HSE06 ΔSCF on r²SCAN+rVV10 geometries predicts that a Cl atom (in Cl3Ge; bonded to Ge, and to Al of the surface) of reacted GeCl4 (split into Cl3Ge (on Al and O) and Cl (on Al)) on pristine α-Al2O3(0001) (adsorption density 0.73 nm⁻²) (remark: not checked against measurements; other products may be lower) has a Cl 2p3/2 binding energy shift relative to Cl bonded to Ge in gas-phase GeCl4 of -0.78 eV. transition-state theory on rev-vdW-DF2//r²SCAN+rVV10 predicts that (diisopropylamino)silane adsorbed on a full inhibitor layer of aniline (bound by aniline → C6H6N* + ½ H2; 2.0 per nm²), less one molecule per cell, on bare W(110) (1.48 nm² cell) (remark: not checked against measurements; with estimated vibrations) has an Arrhenius parameter Ea of molecular desorption at 250 °C of 3.24 eV, a log10 k_des (k_des in s⁻¹) for desorption of the intact molecule at 150 °C of -19.8, a log10 k_des (k_des in s⁻¹) for desorption of the intact molecule at 250 °C of -12.4 and a log10 k_des (k_des in s⁻¹) for desorption of the intact molecule at 350 °C of -7.4. HISS gives an O vacancy with added 2 H near the interface of amorphous SiO2 on amorphous InGaZnO4 (model 2) (1.2 Å into the amorphous InGaZnO4 from interface 1) (remark: one site in one model; shallow levels aren't counted; the passivant doesn't stay bonded at the defect; the defect moves or rebonds away from this site) a thermodynamically stable charge state for all Fermi levels in the gap of amorphous InGaZnO4 of 4 e. r²SCAN+rVV10 predicts that the reaction O-[C4H12NSi]* + Hf(NMe2)4 → O-Hf(NMe2)3* + [C4H12NSi]NMe2 (Hf(NMe2)4 = tetrakis(dimethylamido)hafnium) at a full inhibitor layer of bis(dimethylamino)dimethylsilane (bound by SiMe2(NMe2)2 + H* → SiC4H12N* + C2H7N; 3.1 per nm²), less one molecule per cell, on amorphous Ta2O5 with 4.7 OH/nm² (in-plane cell area 1.27 nm²) (remark: not checked against measurements; from a constrained structure, not a true saddle; one patch of a glass that a learned potential made; other bonds change too; the slab has a lower form; the true top may be higher) has a transition-state level, with the zero of energy at the separated reactants of 0.35 eV and an Ea from the adsorbed state of 1.30 eV. HSE06 ΔSCF on r²SCAN geometries gives an O atom (neighbours Ga at 1.84 Å (which has 4 O), Zn at 2.05 Å (4 O), Zn at 2.14 Å (4 O), Zn at 2.21 Å (5 O)) in low-density amorphous InGaZnO4 (5.53 g/cm³) (sample 5, generated by quenching, no defect introduced) (remark: not checked against measurements; a learned potential made the glass) an O 1s chemical shift in binding energy, referenced to the average of all O sites in the defect-free film of -0.05 eV. ωB97M-V//r²SCAN+rVV10 gives the reaction Ge-H* + BCl3 → Ge-Cl* + BHCl2 on Si0.5Ge0.5(100)-(2×1), with one H on each dimer atom (1.22 nm² cell) (remark: not checked against measurements; one random arrangement of the alloy) an energy change of reaction from isolated reactants to adsorbed products of -0.43 eV, a reaction energy including product desorption, relative to the separated reactants of -0.08 eV and a byproduct desorption energy, E_des of 0.35 eV. scalar-relativistic MP2 gives the Ne–W pair (neutral atoms, isolated) (lowest-energy electronic solution found, head-on encounter, energy as ECM) (remark: not checked against measurements) a distance of closest approach at 1000 eV of 0.511 angstrom and a distance of closest approach at 3000 eV of 0.3504 angstrom. RPBE//rev-vdW-DF2 predicts that the reaction SiH2N(CH3)2* → SiHN(CH3)2* + H* on Ni-terminated δ-Ni2Si(100) (axes b < a < c) (remark: not checked against measurements) has a reaction energy relative to isolated adsorbed species, without coadsorbate interactions of 0.19 eV.